| Compound | Space group | System | Functional | Remark | Result |
|---|---|---|---|---|---|
| wurtzite AlN | P63mc | interstitial Ag | r²SCAN with HSE06 band edges | - | no. of unpaired electrons for defect charge +3 0.00; no. of unpaired electrons for defect charge +2 1; no. of unpaired electrons for defect charge +1 0.00; no. of unpaired electrons for defect charge 0 1; no. of unpaired electrons for defect charge -1 0.00 |
| FeSSb | P21/c, No. 14 | N_{S} | r²SCAN with HSE06 band edges | further charges may be stable | no. of unpaired electrons for defect charge 0 1; no. of unpaired electrons for defect charge -1 0.00 |
| ordered In0.75Al0.25Sb | P-43m, No. 215 | Sb_{i} | r²SCAN+rVV10 with HSE06 band edges | - | no. of unpaired electrons for defect charge +1 0.00; no. of unpaired electrons for defect charge 0 1; no. of unpaired electrons for defect charge -1 0.00 |
| P2S6Te | R3, No. 146 | Va_{S}, site 9b at 0 0.68 0.14 | r²SCAN+rVV10 with HSE06 band edges | From another starting structure this defect rearranged the whole cell, so a lower form exists, its energies are upper limits, and its levels may be wrong | no. of unpaired electrons for defect charge +2 0.00; no. of unpaired electrons for defect charge 0 0.00; no. of unpaired electrons for defect charge -1 1; no. of unpaired electrons for defect charge -2 0.00 |
| pyrochlore scandium disilicate | Fd-3m, No. 227 | Va_{Sc} | r²SCAN with HSE06 band edges | - | no. of unpaired electrons for defect charge -2 1; no. of unpaired electrons for defect charge -3 0.00 |
| Ge2MgO5 | P-1, No. 2 | O_{i} | r²SCAN with HSE06 band edges | - | no. of unpaired electrons for defect charge +2 0.00; no. of unpaired electrons for defect charge +1 1; no. of unpaired electrons for defect charge 0 0.00; no. of unpaired electrons for defect charge -1 1; no. of unpaired electrons for defect charge -2 0.00 |
| magnesium tin nitride | Pna21, No. 33 | Al_{Sn} | r²SCAN with HSE06 band edges | further charges may be stable | no. of unpaired electrons for defect charge 0 1; no. of unpaired electrons for defect charge -1 0.00 |
| GeN6Sr7 | Pbcn, No. 60 | Li_{Sr}, site 8d at 0.04 0.24 0.52 | r²SCAN with HSE06 band edges | further charges may be stable | no. of unpaired electrons for defect charge 0 1; no. of unpaired electrons for defect charge -1 0.00 |